Calculated properties

Mn$_{2}$Fe$_{3}$Ni$_{3}$ in P4mm, neutral Ni-site vacancy (VNi) (next to 4 Fe, 4 Mn and 4 Ni), supercell size: 32 atoms by r2SCAN+rVV10 => DOS near E$_{F}$ (about ±0.4 eV) 0.665 states/eV per atom, spin polarisation in the vicinity of the Fermi level -52.75 %, M$_{tot}$ per cell 71.23 Bohr magnetons, maximum local spin moment 3.725 Bohr magnetons
Fe$_{3}$Co$_{3}$Ni$_{4}$ in P3m1, Cu substitutional on Ni (CuNi) (next to 3 Fe and 9 Ni), with 25% copper by HSE06 => DOS near E$_{F}$ (about ±0.4 eV) 0.391 states/eV per atom, spin polarisation in the vicinity of the Fermi level -42.32 %, M$_{tot}$ per cell 17.88 Bohr magnetons, maximum local spin moment 3.330 Bohr magnetons
Hf$_{2}$TaMoSi$_{2}$ in Pmc2$_{1}$, neutral Ta-site vacancy (VTa), supercell size: 24 atoms by HSE06 => DOS near E$_{F}$ (about ±0.4 eV) 0.291 states/eV per atom
CaNi3CuB in P6/mmm, No. 191, Au substituting for Cu (Au(Cu)), 1/6 substitution by r2SCAN => DOS near E$_{F}$ (about ±0.4 eV) 0.360 states/eV per atom